{"compound": "Na3InSb2", "space_group": "P21/c", "system": "Ge substituting for Sb (site 3 of 4), 1 in 16", "method": "PBEsol", "energy of substitution [eV]": 1.1}